Simulation summary

monoclinic CaFeTaO5 in C2/c / r2SCAN+U / electron effective mass: 6.50 mₑ
rhombohedral CaY2Rh9 in R-3m / r2SCAN / CIE 1976 lightness: 85 / colour parameter a*: 0.00 / b* (CIELAB color): 4 / chroma C*: 4
tetragonal LaInGe2 in P4/mmm / r2SCAN / avg. Bader vol. (La): 21.6 Å³ / avg. Bader vol. (In): 23.5 Å³ / avg. Bader vol. (Ge): 24.6 Å³
tetragonal ZrNi2B2 in I4/mmm / r2SCAN / (ρλ)_max (worst transport axis): 13.5 ×10⁻¹⁶ Ω m²